Computed values

hexagonal Ag3Ge in P6_3/mmc, hexagonal was studied in r²SCAN+rVV10, where its density of states within about 0.2 eV of the Fermi level equals 0.256 states/eV per atom.